DFT results

Ca2Pd2Bi3 (C2/m) by r²SCAN+rVV10 => Ca 3d partial density of states at the Fermi level per eV per Ca atom 0.37, Pd 4d partial density of states at the Fermi level per eV per Pd atom 0.20, Bi 6s partial density of states at the Fermi level per eV per Bi atom 0.047, Bi 6p partial density of states at the Fermi level per eV per Bi atom 0.44
Sr2RuAuN (P4/mmm) by r²SCAN => Sr 4d partial density of states at the Fermi level per eV per Sr atom 0.29, Ru 4d partial density of states at the Fermi level per eV per Ru atom 0.53, Au 5d partial density of states at the Fermi level per eV per Au atom 0.023, N 2p partial density of states at the Fermi level per eV per N atom 0.17
CaRh2Ga3 (P6/mmm) by r²SCAN => Ca 3d partial density of states at the Fermi level per eV per Ca atom 0.24, Rh 4d partial density of states at the Fermi level per eV per Rh atom 0.81, Ga 4s partial density of states at the Fermi level per eV per Ga atom 0.036, Ga 4p partial density of states at the Fermi level per eV per Ga atom 0.45
TeSe (I4/m) by r²SCAN+rVV10 => Te 5s partial density of states at the Fermi level per eV per Te atom 0.017, Te 5p partial density of states at the Fermi level per eV per Te atom 0.47, Se 4p partial density of states at the Fermi level per eV per Se atom 0.27
ZnIn6Sn2 (C2/m) by r²SCAN => Zn 3d partial density of states at the Fermi level per eV per Zn atom 0.008, In 5s partial density of states at the Fermi level per eV per In atom 0.13, In 5p partial density of states at the Fermi level per eV per In atom 0.30, Sn 5s partial density of states at the Fermi level per eV per Sn atom 0.077, Sn 5p partial density of states at the Fermi level per eV per Sn atom 0.42
In2CoSc3Y3 (P-62m) by r²SCAN => Y 4d partial density of states at the Fermi level per eV per Y atom 0.72, Sc 3d partial density of states at the Fermi level per eV per Sc atom 0.61, Co 3d partial density of states at the Fermi level per eV per Co atom 0.33, In 5s partial density of states at the Fermi level per eV per In atom 0.015, In 5p partial density of states at the Fermi level per eV per In atom 0.39
Nb2Si (I4/mcm) by r²SCAN => Nb 4d partial density of states at the Fermi level per eV per Nb atom 0.78, Si 3p partial density of states at the Fermi level per eV per Si atom 0.056
Os2DyK3O9 (P-3m1) by r²SCAN => Dy 5d partial density of states at the Fermi level per eV per Dy atom 0.053, Os 5d partial density of states at the Fermi level per eV per Os atom 0.97, O 2p partial density of states at the Fermi level per eV per O atom 0.21
Mg2Pd3Zn3 (Pmmm) by r²SCAN => Pd 4d partial density of states at the Fermi level per eV per Pd atom 0.19, Zn 3d partial density of states at the Fermi level per eV per Zn atom 0.007
Co13Fe2 (P-1) by r²SCAN => Fe 3d partial density of states at the Fermi level per eV per Fe atom 0.52, Co 3d partial density of states at the Fermi level per eV per Co atom 0.58
SnZn2Au4Mg (R-3m) by r²SCAN => Au 5d partial density of states at the Fermi level per eV per Au atom 0.070, Zn 3d partial density of states at the Fermi level per eV per Zn atom 0.006, Sn 5s partial density of states at the Fermi level per eV per Sn atom 0.077, Sn 5p partial density of states at the Fermi level per eV per Sn atom 0.53
In2Pt3As (Cmcm) by r²SCAN => Pt 5d partial density of states at the Fermi level per eV per Pt atom 0.24, In 5s partial density of states at the Fermi level per eV per In atom 0.071, In 5p partial density of states at the Fermi level per eV per In atom 0.30, As 4s partial density of states at the Fermi level per eV per As atom 0.055, As 4p partial density of states at the Fermi level per eV per As atom 0.38